First-principles data

1. low-density a-InGaZnO4 model with ρ = 4.75 g·cm⁻³, O atom (bonded to 1 In, 1 Ga and 2 Zn; 3.59 Å from the defect) at an O vacancy (charge +2; the missing O was bonded to 2 In and 2 Zn; nearest metals Zn at 1.9 Å, Zn at 2.3 Å, In at 2.3 Å, In at 3.0 Å and Zn at 3.3 Å): r2SCAN (remark: such values missed their lab check; a learned potential made the glass; the structure isn't a minimum in HSE06; includes a lasting rearrangement of the glass) ¹⁷O quadrupole coupling C_Q (eQV_zz/h) 4.10 MHz, quadrupolar asymmetry parameter ηQ 0.76